Calculated properties

GeSi8C3 (Pmm2), neutral Si vacancy (site 1 of 5), 24-atom cell by WC → electronic density of states near the Fermi level (within about 0.4 eV) 0.215 states/eV per atom
FrTl₂Cl₃(100) (I4/mmm), 9.4 Å thick film by PBEsol → γ_surf 0.12 J/m2